DFT results

formula	case	method	remark	⁶⁷Zn quadrupole coupling constant (C_Q) [MHz]
reduced-density amorphous InGaZnO4 (ρ = 5.53 g cm⁻³)	Zn atom (bonded to 4 O and 1 H; to 5 O without the defect; 1.70 Å from the defect) at interstitial H (charge -1; as H on metal; nearest metals Zn at 1.6 Å, Zn at 1.7 Å, In at 3.2 Å, In at 3.4 Å and Zn at 3.4 Å)	HSE06 on r2SCAN geometries	such values missed their lab check; a learned potential made the glass; usually not the lowest form at this charge	14.5